the gas-phase ion-pair formation e⁻ + CHBr → CBr⁺ + H⁻ + e⁻; B2GP-PLYP-D3(BJ)//ωB97X-D3(BJ) (remark: not checked against measurements; a ground state's spin is unsure); thermochemical threshold at 0 K 11.53 eV
the gas-phase dissociative electron attachment e⁻ + dmap → CH2NMe2⁻ + MeCHO, parent molecule: 1-dimethylamino-2-propoxyl radical; B2GP-PLYP-D3(BJ)//ωB97X-D3(BJ) (remark: not checked against measurements); thermochemical threshold at 0 K 0.18 eV
gas-phase dissociative electron attachment e⁻ + BH2(NEt2) → BH(NEt2) + H⁻; PBE0-D3(BJ)//ωB97X-D3(BJ) (remark: not checked against measurements); thermochemical threshold at 0 K 3.75 eV
gas-phase dissociative electron attachment e⁻ + Ru(EtCp)Me(CO)2 → Ru(EtCp)(CO)2 + CH3⁻; PBE0-D3(BJ)//ωB97X-D3(BJ) (remark: not checked against measurements); thermochemical threshold at 0 K 2.34 eV
gas-phase dissociative electron attachment e⁻ + SbH2(NMe2) → SbH(NMe2)⁻ + H; CCSD(T)//ωB97X-D3(BJ) (remark: not checked against measurements); thermochemical threshold at 0 K 1.47 eV
the gas-phase dissociative electron attachment e⁻ + NbBr2 → NbBr + Br⁻; r2SCAN-D4//ωB97X-D3(BJ) (remark: not checked against measurements); thermochemical threshold at 0 K 1.01 eV
dissociative electron attachment to gas-phase AgCl(C$_{2}$H$_{4}$) producing AgCl⁻ and C$_{2}$H$_{4}$; B2GP-PLYP-D3(BJ)//ωB97X-D3(BJ) (remark: not checked against measurements); thermochemical threshold at 0 K -0.33 eV
gas-phase dissociative electron attachment e⁻ + GeMe3 → GeMe2⁻ + CH3; PBE0-D3(BJ)//ωB97X-D3(BJ) (remark: not checked against measurements); thermochemical threshold at 0 K 1.55 eV